DFT results

NH2 adsorbed on the MeCp-precovered Rh(111) surface (1.9 MeCp/nm²), simulation cell of 1.57 nm² in the surface plane by optB88-vdW//rev-vdW-DF2 (remark: the same calculation in rev-vdW-DF2 missed its lab check on clean surfaces) -> reaction energy of formation from gaseous NH3 and gaseous H2 -0.33 eV
an isolated pair of neutral Lu and Pb atoms, lowest electronic state found, spin-unrestricted by scalar-relativistic r2SCAN -> expectation value of the S² operator with the atoms 0.45 Å apart 0.76, expectation value of the S² operator with the atoms 0.5 Å apart 3.76, expectation value of the S² operator with the atoms 0.6 Å apart 3.76, expectation value of the S² operator with the atoms 0.7 Å apart 0.76, expectation value of the S² operator with the atoms 0.8 Å apart 0.75, expectation value of the S² operator with the atoms 0.9 Å apart 0.75
amorphous La2Si2O7, reaction La-O + H2 → La-H + H-O of one molecule with one La-O bond, at one 2.64 Å bond picked as typical, with the attacked La bonded to 8 O, and the leaving O to 1 Si and 3 La at angles of 94°, 98° and 113° to the bond by r2SCAN on r2SCAN+rVV10 geometries (remark: barely checked against measurements; a learned potential made the glass; other bonds change too; probably about 0.2 eV too low, to judge by coupled cluster on molecules; the search is unsure in glasses with a metal; the attacked bond doesn't fully break) -> relative TS energy ΔETS (w.r.t. the gas-phase reactant and guest-free glass) 2.19 eV, barrier to reaction from the molecule's energetically most favourable state beside the bond 2.03 eV
β-phase Si3N4 (10-10) surface with areal densities of 4.5 NH2/nm² and 4.5 NH/nm², band of the rock of NH2 bonded to Si (the higher in wavenumber of 2 such; one mode per cell) at the reacting site after the step N-H* + Hf(NMe2)4 → N-Hf(NMe2)3* + HNMe2, lateral cell size 1.3 nm² by DFT (PBEsol) (remark: such values missed their lab check in r2SCAN+rVV10; the product may have lower forms) -> harmonic vibrational frequency 915 cm⁻¹
freestanding (111)-oriented ZrO2 thin film 6 cation layers thick, cut from the ferroelectric orthorhombic Pca2_1 phase, polarization axis c, 1×2 in-plane supercell with 2 H⁺ bound to the negatively poled face and 2 OH⁻ to the positively poled face, 1 Si replacing Zr per 92 Å² in the latter's outermost cation layer by PBEsol on r2SCAN+rVV10 geometries (remark: not checked against measurements; includes a lasting rearrangement of the host) -> reaction energy for Si doping from alpha-cristobalite, expelling monoclinic-phase ZrO2 0.251 eV per Si
In-Ga-Zn oxide (amorphous, 5:1:6 metal atomic ratio), Ga atom (bonded to 3 O; to 4 O without the defect; 1.53 Å from the defect) at an O vacancy holding one H (charge -1; as H on metal; the missing O was bonded to 1 In, 1 Ga and 2 Zn; nearest metals Ga at 1.5 Å, Zn at 1.9 Å, In at 2.0 Å, Zn at 2.7 Å and Zn at 2.8 Å) by LAK on r2SCAN geometries (remark: such values missed their lab check; a learned potential made the glass; it may ionize in a larger cell; metals trap two of the electrons, and in HSE06 such forms are almost never as stable as charge +1) -> C_Q(⁷¹Ga) 16.2 MHz
monoclinic ZrO2 (P21/c), Al on Zr's site next to Ge on Zr's site, charge 0, spin 1/2, about C1 symmetry, nucleus: O with 1 Al at 1.93 Å and 1 Zr at 2.21 Å, with the most spin by r2SCAN on HSE06 geometries (remark: a lower, rearranged state exists; in a test radical the isotropic part was over 25% off the all-electron value) -> ¹⁷O isotropic hyperfine coupling constant -98.2 MHz, ¹⁷O dipolar hyperfine coupling T (A∥ = a_iso + 2T) -116 MHz
SiO2 (α-cristobalite) (101) having 4.9 F per nm², with HF added at 0.6 per nm², recoil ejection of OH from the surface, 8.219 eV center-of-mass recoil of OH along the outward normal, with its O atom 0.61 Å below the highest atom and 1 O-Si bond to the substrate, cell area 1.63 nm², T = 0 K, one trajectory by r2SCAN molecular dynamics -> peak restoring force on the OH group 4.69 eV/Å, upward displacement of the OH at maximum restoring force 0.71 Å, OH desorption angle, measured from the normal as it comes clear 53 deg, in-plane centre-of-mass kinetic energy of the OH group as it comes free 0.54 eV, internal kinetic energy of OH at the moment of escape 0.06 eV, slab kinetic energy at the moment of OH escape 0.87 eV
pristine Ir(111), ordered monolayer of the alkyne C20H38 (R-C≡CH → RCC* + ½ H2, R = octadecyl), 5.24 molecules per square nanometre, with 1 in the computational cell by rev-vdW-DF2 (remark: this kind of calculation missed its lab check; such tilts were far too large) -> chain tilt θt away from the perpendicular to the surface 2 deg
Ni2Al3 (P-3m1), Os migration by the vacancy mechanism, on Ni's site, paired with a vacancy of Ni by optB86b-vdW on r2SCAN geometries (remark: the same calculation in r2SCAN missed its lab check) -> extrinsic diffusion activation energy (fixed vacancy concentration) 2.75 eV
In-Ga-Zn oxide (amorphous, 3:1:1 metal atomic ratio), In atom (bonded to 4 O; to 5 O without the defect; 2.31 Å from the defect) at an O vacancy (charge +2; the missing O was bonded to 3 In and 1 Zn; nearest metals Zn at 2.1 Å, In at 2.3 Å, In at 2.4 Å, In at 2.6 Å and Ga at 3.8 Å) by LAK on r2SCAN geometries (remark: such values missed their lab check, which had only other elements; a learned potential made the glass) -> ¹¹⁵In NMR quadrupolar coupling parameter C_Q -208 MHz
hafnium silicate (I41/amd), Hf-site vanadium, charge -2, spin 3/2, about C2v symmetry, nucleus: O with 1 Si at 1.60 Å, 1 V at 2.12 Å and 1 Hf at 2.16 Å, 2.12 Å from the atom with the most spin, mean of 2 alike by r2SCAN on HSE06 geometries (remark: the sign means little, as η is near 1) -> ¹⁷O quadrupole coupling constant -2.46 MHz